First-principles data

Calculations on the Sn–N complex (Sn_Si–N_i) in Si (charge 0, spin 1/2, about Cs symmetry, nucleus: Si with 4 Si at 2.29 to 2.36 Å, 2.29 Å from the atom with the most spin, mean of 2 alike) with PBEsol on HSE06 geometries (remark: sensitive to the k-mesh) yield a net spin within the atom's Voronoi cell of 0.025 electrons. Calculations on Co on Cu's site at the coherent twin boundary on (111) in Cu (Fm-3m) with DFT (r2SCAN) (remark: this method missed its lab check; an electronic state is unsure) yield a Δγ per 1% of sites (dilute random solution estimate) of 3.4 mJ/m².